formula  space group  theory  remark  mean electron effective mass [m_e]
tetragonal HfRb2Cl4Br2  #139  DFT (r2SCAN)  doubtful  1.56
CsNa2Sb  R-3m  DFT (PBEsol)  -  0.09
tetragonal KRb3S2  #115  DFT (r2SCAN)  -  0.36
tetragonal Hg2CdMgS4  #121  GLLB-SC  -  0.16
orthorhombic BeCaSrP2  #36  DFT (r2SCAN)  -  0.40
monoclinic Pb2Cs2STe2  #12  DFT-LDA  -  0.64
orthorhombic GaHg2CsSe4  #23  DFT (r2SCAN)  -  0.27
hexagonal TlY2RbS4  #187  WC  -  0.80
monoclinic Ca6Si2SO  #12  BEEF-vdW  -  0.29
tetragonal SrBa3Br4I4  #107  DFT (r2SCAN)  -  0.50
monoclinic ZnMgCd2S2Se2  #6  AM05  -  0.13
triclinic GaInAg2SeTe3  #1  HSEsol  -  0.09
Cs2AuAlH6  Cm  DFT (PBEsol)  doubtful  0.93
YSbS3  P21/m  r2SCAN+SOC  doubtful  0.86
hexagonal Ba3As2P  #189  DFT (PBEsol)  -  0.25
Al3As2Sb  Cmc21  DFT (r2SCAN)  doubtful  0.33
tetragonal NbAgK2O4  #82  MVS  -  0.66
rhombohedral Sn2NaKCl6  #146  DFT (r2SCAN)  -  0.97
monoclinic TiZrSr2O6  #6  AM05  doubtful  4.00
tetragonal OsLiCsO4  #82  SCAN+rVV10  doubtful  9.30
Mg3Zn3Se5Te  P3m1  hybrid DFT (HSE06)  -  0.17
orthorhombic CdMg3O4  #44  DFT (PBEsol)  -  0.29
tetragonal BeSr3N2O  #123  hybrid DFT (HSE06)  -  0.32
monoclinic Sb2Te2O7  #12  BEEF-vdW  -  1.15